crystal  case  method  remark  binding energy (positive if bound) relative to 2 separate atoms of interstitial F 6.3 Å into the amorphous InGaZnO4, Fermi level at the CBM of amorphous InGaZnO4 [eV]
V_O–2F complex near the interface of a-Al2O3 on a-InGaZnO4  at a depth of 6.6 Å in amorphous InGaZnO4 from interface 2  HSE06  one site in one model; includes a wider rearrangement of the stack; not checked against measurements  1.85